First-principles data

formula & case & method & remark & result \\
\hline
InGaZnO$_4$ with an amorphous structure & In atom (bonded to 5 O; 3.77 Å from the defect) at interstitial H (charge +1; as a hydroxyl; nearest metals In at 2.5 Å, Ga at 2.6 Å, Ga at 2.7 Å, Zn at 2.7 Å and In at 3.0 Å) & r²SCAN & such values missed their lab check, which had only other elements; a learned potential made the glass & quadrupole coupling constant C_Q of ¹¹⁵In -260 MHz; asymmetry η$_Q$ of the quadrupole coupling tensor 0.30 \\
(0001) surface of β-Si$_3$N$_4$ with 6.0 NH$_2$ nm⁻² and 6.0 NH nm⁻² & etch step (*N)2(*NH)SiF + PF3(g) → (*N)2SiF2 + *NH(PF2) (PF3 breaking the Si-N back bond (to *NH)), periodic surface cell, 1.50 nm² in area & rev-vdW-DF2//r2SCAN+rVV10 & not checked against measurements & product energy with respect to the separated reactants 2.71 eV \\
MgCp2 adsorbed on α-quartz SiO2(0001) with 9.7 geminal silanols per nm² & not dissociated, surface concentration 0.70E14 cm-2 & r2SCAN+rVV10 & - & deformation energy of the surface 0.01 eV; adsorbate strain energy (distortion/interaction analysis) 0.05 eV; interaction energy between the deformed adsorbate and the deformed surface -0.57 eV; nonlocal dispersion contribution to the adsorption energy -0.40 eV \\
the Σ99 (7 7 10)[1-10] symmetric tilt grain boundary in bcc Ta & - & r²SCAN & this method missed its lab check; may depend on the cell's size & grain-boundary energy γ$_{GB}$ 1.294 J m⁻²; excess volume per unit area 0.09 angstrom \\